Calculated properties

When glaserite-type K$_{3}$Mo$_{2}$NaO$_{8}$ (space group P$\bar{3}$m1) is calculated with GGA-PBEsol, the elastic constant C11 is 45.45 GPa, the elastic constant C12 is 20.99 GPa, the elastic constant C13 is 11.77 GPa, the elastic constant C33 is 77.15 GPa and the elastic constant C44 is 3.74 GPa. We ran PET-MAD-S 1.6 (machine-learned potential) on CNNb$_{2}$V$_{2}$ (space group P3m1) and found that its elastic constant C11 is 350.7 GPa, its elastic constant C12 is 110.5 GPa, its elastic constant C13 is 135.9 GPa, its elastic constant C33 is 370.1 GPa and its elastic constant C44 is 8.61 GPa. We ran MACE-MPA-0 (machine-learned potential) on HfOSn (space group P3m1) (remark: doubtful: it relaxed to a cell whose proportions differ from the given one's by over 8%) and found that its elastic constant C11 is 131.7 GPa, its elastic constant C12 is 62.98 GPa, its elastic constant C13 is 42.39 GPa, its elastic constant C33 is 45.55 GPa and its elastic constant C44 is 0.72 GPa. We ran PET-MAD-S 1.6 (machine-learned potential) on RbLi2As (space group Fm-3m) (remark: doubtful: the cell is unstable against strain in DFT) and found that its elastic constant C11 is 69.29 GPa, its elastic constant C12 is 4.91 GPa and its elastic constant C44 is -17.05 GPa.